First-principles data

## Ni substituting for W at the Σ7 (321)[-111] symmetric tilt grain boundary in bcc W, one Ni atom per 0.38 nm² of GB area, tension normal to the GB at 0 K, lateral lattice parameters fixed, 60-site bicrystal, minimum width 5.5 Å, GB spacing 13 Å
DFT (r2SCAN) results
mean lateral stress (at the highest normal stress, tension positive): 19.1 GPa
shear stress on the boundary plane (at the highest normal stress): 0.0 GPa

## a perfect crystal of bcc Mo, pulled normal to (321) at 0 K with the lateral lattice held and no shear, in its smallest cell, which allows no slip
DFT (r2SCAN) results
mean lateral stress (at the highest normal stress, tension positive): 29.6 GPa